wurtz-kesterite copper zinc silicon sulfide by r2SCAN => density-of-states mass of conduction electrons 0.24 m₀, 300 K effective density of conduction-band states N_C 3e+18 per cm³, energy of the next conduction band above the lowest one 0.41 eV, m_h* 1.6 m₀, valence-band density-of-states effective mass 2.0 m₀, effective density of states for holes at room temperature 7.2e+19 per cm³
Na2Ni3(PO4)2(OH)2 (C2/m) by r²SCAN+U => density-of-states mass of conduction electrons 17 m₀, 300 K effective density of conduction-band states N_C 1.7e+21 per cm³, energy separation to the next conduction band of the same spin 0.01 eV, m_h* 9.6 m₀, valence-band density-of-states effective mass 7.4 m₀, effective density of states for holes at room temperature 5e+20 per cm³
Na4PdIn3O8 (C2/m) by r2SCAN => density-of-states mass of conduction electrons 3.3 m₀, 300 K effective density of conduction-band states N_C 1.5e+20 per cm³, energy separation to the next conduction band of the same spin 0.37 eV, m_h* 8.4 m₀, valence-band density-of-states effective mass 10 m₀, effective density of states for holes at room temperature 8.2e+20 per cm³
Pa2BrCl8 (C2/m) by r²SCAN+rVV10 => density-of-states mass of conduction electrons 7.2 m₀, 300 K effective density of conduction-band states N_C 4.8e+20 per cm³, energy separation to the next conduction band of the same spin 0.12 eV, ΔE from CBM to opposite-spin CBM 0.41 eV, m_h* 18 m₀, valence-band density-of-states effective mass 11 m₀
Cs2UI5Cl (I4mm) by r²SCAN+U => density-of-states mass of conduction electrons 20 m₀, 300 K effective density of conduction-band states N_C 2.2e+21 per cm³, energy separation to the next conduction band of the same spin 0.30 eV, m_h* 7.6 m₀, valence-band density-of-states effective mass 7.4 m₀, effective density of states for holes at room temperature 5e+20 per cm³
C12H12Br2N2Zn (P-1) by r²SCAN+rVV10 => density-of-states mass of conduction electrons 5.1 m₀, 300 K effective density of conduction-band states N_C 2.9e+20 per cm³, energy of the next conduction band above the lowest one 0.01 eV, m_h* 22 m₀, valence-band density-of-states effective mass 14 m₀, effective density of states for holes at room temperature 1.4e+21 per cm³
C10H18CuN2O8 (P21/c) by r²SCAN+rVV10 => density-of-states mass of conduction electrons 11 m₀, 300 K effective density of conduction-band states N_C 9e+20 per cm³, energy separation to the next conduction band of the same spin 1.73 eV, m_h* 13 m₀, valence-band density-of-states effective mass 9.8 m₀, effective density of states for holes at room temperature 7.7e+20 per cm³
Ba5Ru2O10 (P63/mmc) by r2SCAN => density-of-states mass of conduction electrons 3.8 m₀, 300 K effective density of conduction-band states N_C 1.9e+20 per cm³, energy separation to the next conduction band of the same spin 0.00 eV, m_h* 24 m₀, valence-band density-of-states effective mass 14 m₀, effective density of states for holes at room temperature 1.2e+21 per cm³